First-principles data

crystal & space group & system & theory & remark & result \\
\hline
Mg7CdO8 & Pmmm & - & DFT (PBEsol) & - & energy of formation -2.56 eV per atom \\
LuHAt$_{2}$ & P6$_{3}$/mmc & pressurized to 4 GPa & r2SCAN+D3(BJ)-ATM & - & theoretical band gap 2.59 eV \\
YScIn$_{2}$N$_{4}$ & R-3m & - & DFT (PBEsol) & - & lowest optical phonon at the zone centre (negative if imaginary) 85.26 cm⁻¹; mean electronic relative permittivity 9.032; long-wavelength refractive index (mean over directions) 3.005 \\
CuAgHgSnSe$_{2}$Te$_{2}$ & C2 & biaxial ε$_{∥}$ = +0.8%, (010) plane & hybrid DFT (HSE06) & - & volume 29.5 Å³ per atom \\
LaPdGa$_{2}$Al$_{4}$ & P4/mmm & - & PET-MAD-S 1.6 (machine-learned potential) & without LO-TO splitting & top optical phonon 331 cm⁻¹ \\
TiTaInC & P6$_{3}$mc & - & DFT (r2SCAN) & - & energy of formation -0.70 eV per atom \\
HfZr$_{4}$WN$_{6}$ & P3m1 & - & PET-MAD-S 1.6 (machine-learned potential) & - & lowest optical phonon at the zone centre (negative if imaginary) 64.47 cm⁻¹ \\
CdZn$_{5}$Te$_{6}$ & R3m & - & DFT (PBEsol) & - & hole mass (harmonic mean over directions) 0.258 m_e; shear modulus (Hill average) 21.61 GPa; Young's modulus (Hill average) 56.39 GPa; elastic constant C11 78.57 GPa; elastic constant C12 35.31 GPa \\